When Cd replacing Ga in GaInZnO4 (R3m, no. 160) is calculated with hybrid DFT (HSE06), the nearest-neighbour distance d_NN of Cd (neighbour: O), charge 0 is 2.08 Å, the cadmium displacement from the lattice site in the 0 charge state is 0.01 Å, the nearest-neighbour distance d_NN of Cd (neighbour: O), charge -1 is 2.14 Å and the cadmium displacement from the lattice site in the -1 charge state is 0.05 Å.

When an O atom (bonded to C) of intact adsorbed CO on clean NiSi(010) slab (Miller indices referred to the Pnma cell with b shortest) (at a coverage of 0.89/nm²) is calculated with RPBE ΔSCF on r2SCAN+rVV10 geometries (remark: its lab check passed, but had no case like this; the thin slab distorts; the surface is metastable, as it has a lower form), the O 1s binding energy (referenced to the Fermi level, calibrated to one measured line) is 532.71 eV.

We ran scalar-relativistic CCSD(T) on an isolated pair of neutral O and Os atoms (lowest electronic state found, head-on collision, by centre-of-mass energy) (remark: not checked against measurements) and found that its distance of closest approach r_0 at E = 300 eV is 0.679 Å, its distance of closest approach r_0 at E = 1000 eV is 0.4825 Å and its distance of closest approach r_0 at E = 3000 eV is 0.328 Å.

We ran DFT-PBEsol on P impurity at the Σ5 (310)[001] symmetric tilt grain boundary in face-centered cubic Rh (one segregated atom for every 0.91 nm² of boundary) (remark: only its sign in r2SCAN was checked against measurements) and found that its ΔW_sep per solute atom (Rice-Wang), solute at the most stable site of either fracture surface, negative for embrittlement is -0.81 eV.

When Ca replacing Al complexed with C replacing Al in alpha-Al2O3 (charge 0, C1 symmetry, local vibrational mode: the highest of 3, mainly a stretch of O-C) is calculated with PBEsol at r2SCAN's lattice (remark: its lab check passed, but had no case like this), the harmonic frequency is 1569 cm^-1.

When Ni replacing In in bixbyite In2O3 (Ia-3, no. 206) (at the 8a Wyckoff position with 6 O nearest neighbours, average distance 2.18 Å) is calculated with DFT (r2SCAN), the unpaired-electron count n_unp at a net charge of +1 is 0.0, the unpaired-electron count n_unp at a net charge of 0 is 1, the unpaired-electron count n_unp at a net charge of -1 is 2, the Ni local moment for q = 0 (PAW sphere) is 0.92 Bohr magnetons and the Ni local moment for q = -1 (PAW sphere) is 1.67 Bohr magnetons.

We ran r2SCAN-D4//PBE0-D3(BJ) on the gas-phase reaction cyclo[C(CH3)(SiCl3)CHCHCHCH] → cyclo[C(SiCl3)CHCHCHCH] + CH3 (remark: not checked against measurements) and found that its molar enthalpy of reaction at 298 K is 264.9 kJ/mol.

When interstitial Sc in diamond cubic Si (Fd-3m) (charge +2, spin 1/2, about C3v symmetry, nucleus: Si with 4 Si at 2.34 to 2.48 Å and 1 Sc at 2.83 Å, 2.83 Å from the atom with the most spin, mean of 3 alike) is calculated with hybrid DFT (HSE06) (remark: the isotropic part lacks core polarization), the smallest-magnitude principal value of the ²⁹Si hyperfine tensor is 1.53 MHz, the middle principal silicon-29 HFC value by magnitude is 2.17 MHz and the largest-magnitude principal component of A(²⁹Si) is -21.7 MHz.

When WO2Cl2* + H* → WO2Cl* + HCl* on W(110) is calculated with harmonic transition-state theory on RPBE//rev-vdW-DF2 (remark: probably too high; no saddle, and the path may rise further), the log10 of the reverse rate constant in s⁻¹ at 300 °C, per site at unit coverages is 9.2.

We ran r2SCAN+rVV10 on antipolar Pbca-Hf0.5Zr0.5O2 with 9.38% of the host cations replaced by cadmium and 4.69% of the oxygen sites left vacant to compensate (σ = 0, single SQS configuration, Zr15Hf14Cd3O61) (remark: not checked against measurements) and found that its shortest pseudocubic lattice parameter is 5.044 Å, its intermediate pseudocubic lattice parameter is 5.114 Å and its longest cell edge in the pseudocubic setting is 5.200 Å.

We ran transition-state theory on r2SCAN-D4//PBE0-D3(BJ) on the gas-phase reaction GaH2(tBu) → GaH3 + Me2C=CH2 (remark: not checked against measurements) and found that its log10 k_uni (s⁻¹) in the high-pressure limit at 200 °C is -1.1, its log10 k_uni (s⁻¹) in the high-pressure limit at 300 °C is 1.3 and its log10 k_uni (s⁻¹) in the high-pressure limit at 400 °C is 2.9.

When an O atom (bonded to 1 In, 1 Ga and 1 Zn; 3.52 Å from the defect) at an O vacancy holding one H (charge -1; as H on metal; the missing O was bonded to 3 Ga; nearest metals Ga at 1.8 Å, Ga at 2.2 Å, Ga at 2.4 Å, Ga at 2.8 Å and Zn at 3.2 Å) in amorphous In-Ga-Zn oxide (In:Ga:Zn = 1:4:1) is calculated with DFT (r2SCAN) (remark: such values missed their lab check; a learned potential made the glass; it may ionize in a larger cell; metals trap two of the electrons, and in HSE06 such forms are almost never as stable as charge +1), the ¹⁷O QCC (C_Q) is 5.05 MHz and the asymmetry parameter of the nuclear quadrupole interaction is 0.36.

When the cleavage of the Si–N bond of the silicon nitride cluster model SiF3-N(SiH3)2 by H3PO4 in aqueous solution (3 additional explicit water molecules, 1 M etchant, associative mechanism) is calculated with LC-ωPBE-D3(BJ)/SMD//B3LYP-D4 (remark: this method missed its lab check), the Gibbs free energy change from the separated reactants to the product complex at 25 °C is -15.4 kJ/mol.

When a free-standing (211) slab of antipolar orthorhombic (Pbca) ZrO2 with 2 cation layers (hkl relative to a 10.1 Å × 5.3 Å × 5.1 Å cell, unpassivated) is calculated with r2SCAN+rVV10 (remark: not checked against measurements; it may have no barrier to the lower form; only metastable), the mean QTAIM charge of the cations in cation plane 1 from the surface (top and bottom averaged) is 2.65 e.

When a 4-atom Ag cluster on monolayer MoS2 (unreacted with the surface) is calculated with HSE06+D3(BJ)//r2SCAN+rVV10 (remark: the same calculation in r2SCAN+rVV10 missed its lab check), the energy of the heaped or upright form less the flat-lying form is -0.08 eV.

We ran PBEsol on r2SCAN+rVV10 geometries on a free film of α-PbO2-type (Pbcn) TiO2 (bare, from bulk and surface energies alone) (remark: the same calculation in r2SCAN+rVV10 missed its lab check; probably wrong, as the bulk phases come out in the wrong order) and found that its thickness above which it is more stable than the rutile (P42/mnm) phase (at that phase's density) is 8.0 nm.

We ran DFT (r2SCAN) on amorphous In-Zn oxide (In:Zn = 1:1) (remark: a learned potential made the glass) and found that its high-frequency dielectric constant is 4.53 and its density is 6.32 g/cm³.

When the reaction MoHCp2* → MoH(Cp)* + (Cp)* on Si-terminated tetragonal MoSi2(112) is calculated with harmonic transition-state theory on r2SCAN+rVV10//rev-vdW-DF2 (remark: the same calculation in rev-vdW-DF2 missed its lab check on barriers), the log₁₀ of the forward rate constant k_f (s⁻¹) at 200 °C is 2.1, the log₁₀ of the forward rate constant k_f (s⁻¹) at 300 °C is 4.0 and the log₁₀ of the forward rate constant k_f (s⁻¹) at 400 °C is 5.4.

When N(CH3)3 on Al/Sc-terminated Al3Sc(111) is calculated with detailed balance with unit sticking on r2SCAN+rVV10//rev-vdW-DF2 (remark: the same calculation in rev-vdW-DF2 missed its lab check on binding energies), the base-10 logarithm of the desorption rate constant in s⁻¹ at 200 °C is 5.8, the base-10 logarithm of the desorption rate constant in s⁻¹ at 300 °C is 7.6 and the base-10 logarithm of the desorption rate constant in s⁻¹ at 400 °C is 8.8.

When fluorine interstitial defect in amorphous In-Ga-Zn oxide of metal composition In:Ga:Zn = 1:1:2 (fluoride site in the -1 state, F–cation distances 2.00 Å (Zn), 2.39 Å (Zn), 2.49 Å (In), E_F at the CB edge, w.r.t. ½F2) is calculated with hybrid DFT (HSE06) (remark: a learned potential made the glass; not checked against measurements; one site in one model), the E_form, charge state -1 is -2.99 eV.

We ran DD-r2SCAN on Na replacing Hf in monoclinic HfO2 (total spin moment of 1 μB in the 0 charge state and 0 μB in the -1 charge state, with a metastable structure in the -1 charge state) and found that its (-/0) CTL above the VBM is 1.98 eV and its (-/0) CTL below the CBM is 4.60 eV.

When the reaction N-H* + SiH2Cl2 → N-SiHCl2* + H2 (first ligand exchange) on (0001)-oriented beta-Si3N4 with surface concentrations of 6.0 NH2/nm2 and 6.0 NH/nm2 (computational cell spanning 1.50 nm^2) is calculated with HSE06-D3(BJ)//r2SCAN+rVV10 (remark: not checked against measurements), the reactant adsorption energy (negative if bound) is -0.66 eV.

We ran ωB97M-V//ωB97X-D3(BJ) on the gas-phase dissociative electron attachment e⁻ + SiI(NMe2) → Si(NMe2) + I⁻ (remark: not checked against measurements) and found that its thermochemical threshold at 0 K is 0.09 eV.

When rutile-phase TiO2 containing 1 Al and 1 Ta in place of Ti atoms per 8 formula units (energetically preferred among sampled configurations, (110) thin film coherent with RuO2, Cm structure) is calculated with DFT-PBEsol (remark: not checked against measurements; for one orientation of the dopants), the computed energy gap is 2.08 eV.